| Formula | Symmetry | Method | Electron effective mass [electron masses] |
|---|---|---|---|
| ZnCdSi2P3As | P1 | HSE06 | 0.39 |